## AlH2(acac) adsorbed on Al/Ru-terminated RuAl(110), acac: acetylacetonate
optB88-vdW//rev-vdW-DF2 results
remark: the same calculation in rev-vdW-DF2 missed its lab check
ΔE_ads (negative for stable adsorption): -3.65 eV
formation energy relative to Al(s), CH₄(g), H₂O(g) and H₂(g): 0.24 eV

## atomic phosphorus on Rh(100), P at its most stable site, 1.7 atoms/nm²
BEEF-vdW on rescaled rev-vdW-DF2 geometries results
remark: the same calculation in rev-vdW-DF2 missed its lab check on pure metals
adsorption energy of P relative to gas-phase PH₃ − 3/2 H₂ (negative = exothermic): -2.70 eV